Simulation summary

## rhombohedral Zn5S4Te [R3m], at 1.5 GPa
WC results
average volume per atom: 20.9 Å^3/atom

## monoclinic intermetallic CaCu2Sn2 [C2/m]
DFT (PBEsol) results
average volume per atom: 20.7 Å^3/atom

## Pt2Cl5F3 [Cm]
DFT (r2SCAN) results
average volume per atom: 19.5 Å^3/atom

## rhombohedral calcium rhodium arsenide Ca2Rh3As [R-3m], +1% isotropic strain within the (0001) plane
DFT (PBEsol) results
average volume per atom: 17.3 Å^3/atom

## monoclinic ZnSbAs2 [Cm]
DFT (LDA) results
average volume per atom: 21.3 Å^3/atom

## trigonal LuBiO2S [P3m1]
DFT (r2SCAN) results
average volume per atom: 17.0 Å^3/atom

## tetragonal scandium aluminum nitride ScAlN2 [I41/amd], at 8 GPa
PET-OMat-S (machine-learned potential) results
average volume per atom: 9.8 Å^3/atom

## cubic intermetallic MgTaIr2 [Fm-3m]
PET-OMAD-S (machine-learned potential) results
average volume per atom: 15.3 Å^3/atom